Calculated properties

| Formula | System | Theory | Remark | Result |
|---|---|---|---|---|
| single Ru-for-Pt substitution 1.0 Å under the terminating Si plane of PtSi(011) | axis convention b < a < c | BEEF-vdW on rescaled rev-vdW-DF2 geometries | the same calculation in rev-vdW-DF2 missed its lab check on pure metals | substitution energy (Ru taken from solid Ru, Pt returned to solid Pt) 0.19 eV; segregation energy (from the like site 4.0 Å deep, negative if this site is favored) 0.44 eV |
| substitutional As atom in the top layer of Rh(111) | - | BEEF-vdW on rescaled rev-vdW-DF2 geometries | the same calculation in rev-vdW-DF2 missed its lab check on pure metals | substitution energy (As taken from gaseous AsH3 minus 3/2 H2, Rh returned to solid Rh) -2.07 eV; segregation energy (from the like site 4.3 Å deep, negative if this site is favored) -1.31 eV |
| substitutional In atom in the top layer of Nb(110) | - | RPBE on rescaled rev-vdW-DF2 geometries | the same calculation in rev-vdW-DF2 missed its lab check on pure metals | substitution energy (In taken from gaseous InH3 minus 3/2 H2, Nb returned to solid Nb) -2.67 eV; segregation energy (from the like site 4.6 Å deep, negative if this site is favored) -0.90 eV |
| Cl in place of one Ti atom 0.2 Å below the Si/Ti-terminated Ti5Si3(0001) surface | Cl relaxes off the site | rev-vdW-DF2 | this method missed its lab check on pure metals | substitution energy (Cl taken from gaseous HCl minus ½ H2, Ti returned to solid Ti) -0.66 eV |
| single Cl-for-Ta substitution 3.3 Å under the terminating Si plane of TaSi2(10-12) | Cl does not stay on-site when relaxed | RPBE on rescaled rev-vdW-DF2 geometries | the same calculation in rev-vdW-DF2 missed its lab check on pure metals; a host atom moved far off its site; metastable, as a structure with a displaced host atom lies over 1 eV lower | substitution energy (Cl taken from gaseous HCl minus ½ H2, Ta returned to solid Ta) 5.66 eV; segregation energy (from the like site 4.2 Å deep, negative if this site is favored) -0.37 eV |
| single Zn-for-Ta substitution 1.3 Å under the terminating Al plane of Al3Ta(110) | Zn does not stay on-site when relaxed | r2SCAN+rVV10 on rescaled rev-vdW-DF2 geometries | the same calculation in rev-vdW-DF2 missed its lab check on pure metals | substitution energy (Zn taken from solid Zn, Ta returned to solid Ta) 1.67 eV; segregation energy (from the like site 4.0 Å deep, negative if this site is favored) -0.53 eV |
| single Ni-for-Si substitution 0.4 Å under the terminating Sc plane of ScSi(010) | axes c < a < b | r2SCAN+rVV10 on rescaled rev-vdW-DF2 geometries | the same calculation in rev-vdW-DF2 missed its lab check on pure metals | substitution energy (Ni taken from ferromagnetic solid Ni, Si returned to solid Si) 0.72 eV |
| Rh on W's site in amorphous Ru46W28N26 | mean over sites | RPBE on r2SCAN geometries | not checked against measurements; a learned potential made the glass; only 2 sites gave a value | substitution energy (against bulk Rh and bulk W) 0.86 eV |
| Ga in place of one Cu atom in the top plane of the Cu(100) surface | - | BEEF-vdW on rescaled rev-vdW-DF2 geometries | the same calculation in rev-vdW-DF2 missed its lab check on pure metals | substitution energy (Ga taken from gaseous GaH3 minus 3/2 H2, Cu returned to solid Cu) -1.99 eV; segregation energy (from the like site 5.4 Å deep, negative if this site is favored) -0.26 eV |
| Rh-substituted NiAl(110) (one Al replaced in the terminating Al/Ni plane) | - | rev-vdW-DF2 | this method missed its lab check on pure metals | substitution energy (Rh taken from solid Rh, Al returned to solid Al) 1.46 eV; segregation energy (from the like site 4.2 Å deep, negative if this site is favored) 0.34 eV |
| Cl in place of one Si atom in the top plane of the Si/Ti-terminated C54-TiSi2(131) surface | a < b < c setting, Cl relaxes off-site | r2SCAN+rVV10 on rescaled rev-vdW-DF2 geometries | the same calculation in rev-vdW-DF2 missed its lab check on pure metals | substitution energy (Cl taken from gaseous HCl minus ½ H2, Si returned to solid Si) -1.77 eV; segregation energy (from the like site 4.6 Å deep, negative if this site is favored) -3.50 eV |
| one O atom replacing one Si atom 0.5 Å under the Si-terminated (112) face of WSi2 in its tetragonal form | O does not stay on-site when relaxed | r2SCAN+rVV10 on rescaled rev-vdW-DF2 geometries | the same calculation in rev-vdW-DF2 missed its lab check on pure metals | substitution energy (O taken from gaseous H2O minus H2, Si returned to solid Si) 0.02 eV; segregation energy (from the like site 4.4 Å deep, negative if this site is favored) -3.53 eV |
| Br_Mo defect 3.0 Å below the Mo(100) surface | - | r2SCAN+rVV10 on rescaled rev-vdW-DF2 geometries | the same calculation in rev-vdW-DF2 missed its lab check on pure metals | substitution energy (Br taken from gaseous HBr minus ½ H2, Mo returned to solid Mo) 3.72 eV; segregation energy (from the like site 4.6 Å deep, negative if this site is favored) -0.71 eV |
| oxygen substituting for a single silicon atom 3.1 Å beneath the nickel-terminated (100) surface of delta-Ni2Si | b < a < c setting, O relaxes off-site | r2SCAN+rVV10 on rescaled rev-vdW-DF2 geometries | the same calculation in rev-vdW-DF2 missed its lab check on pure metals; the clean slab may be magnetic | substitution energy (O taken from gaseous H2O minus H2, Si returned to solid Si) 3.96 eV |
| Ag in place of one Si atom in the top plane of the Ru/Si-terminated CsCl-type RuSi(110) surface | - | RPBE on rescaled rev-vdW-DF2 geometries | the same calculation in rev-vdW-DF2 missed its lab check on pure metals | substitution energy (Ag taken from solid Ag, Si returned to solid Si) 1.30 eV; segregation energy (from the like site 4.2 Å deep, negative if this site is favored) -1.64 eV |
| F_Co in FM Co(0001) (site depth 4.0 Å) | - | RPBE on rescaled rev-vdW-DF2 geometries | the same calculation in rev-vdW-DF2 missed its lab check on pure metals | substitution energy (F taken from gaseous HF minus ½ H2, Co returned to ferromagnetic solid Co) 3.42 eV |
| Ru in place of one Co atom 3.0 Å below the Co/Si-terminated CoSi(100) surface | - | RPBE on rescaled rev-vdW-DF2 geometries | the same calculation in rev-vdW-DF2 missed its lab check on pure metals; the clean slab may be magnetic | substitution energy (Ru taken from solid Ru, Co returned to ferromagnetic solid Co) 0.14 eV |
| Ti_Si in IrSi(011) (Si termination, depth 2.7 Å) | axis convention b < a < c | r2SCAN+rVV10 on rescaled rev-vdW-DF2 geometries | the same calculation in rev-vdW-DF2 missed its lab check on pure metals | substitution energy (Ti taken from solid Ti, Si returned to solid Si) -0.20 eV |
| Rh in place of one Ru atom 4.3 Å below the Al-terminated RuAl(100) surface | - | r2SCAN+rVV10 on rescaled rev-vdW-DF2 geometries | the same calculation in rev-vdW-DF2 missed its lab check on pure metals | substitution energy (Rh taken from solid Rh, Ru returned to solid Ru) -1.10 eV |
| Ag in place of one Co atom 0.2 Å below the Al/Co-terminated CoAl(110) surface | - | r2SCAN+rVV10 on rescaled rev-vdW-DF2 geometries | the same calculation in rev-vdW-DF2 missed its lab check on pure metals; the slab may have a lower magnetic state | substitution energy (Ag taken from solid Ag, Co returned to ferromagnetic solid Co) 0.00 eV; segregation energy (from the like site 4.1 Å deep, negative if this site is favored) -2.12 eV |
| W_Al in the surface plane of γ-TiAl(110) (Al termination) | Miller indices in the 4-atom cell setting | r2SCAN+rVV10 on rescaled rev-vdW-DF2 geometries | the same calculation in rev-vdW-DF2 missed its lab check on pure metals; the slab may have a lower magnetic state | substitution energy (W taken from solid W, Al returned to solid Al) 2.23 eV; segregation energy (from the like site 5.5 Å deep, negative if this site is favored) 1.13 eV |
| Ta_Al in Al3Ti(110) (Al termination, depth 5.4 Å) | - | BEEF-vdW on rescaled rev-vdW-DF2 geometries | the same calculation in rev-vdW-DF2 missed its lab check on pure metals | substitution energy (Ta taken from solid Ta, Al returned to solid Al) 1.28 eV |
| Pt on Ta's site in amorphous Ta2N | mean over sites | RPBE on r2SCAN geometries | not checked against measurements; a learned potential made the glass | substitution energy (against bulk Pt and bulk Ta) 1.05 eV |
| substitutional Nb atom in the top layer of Ir(111) | - | rev-vdW-DF2 | this method missed its lab check on pure metals | substitution energy (Nb taken from solid Nb, Ir returned to solid Ir) -1.90 eV; segregation energy (from the like site 4.4 Å deep, negative if this site is favored) 0.18 eV |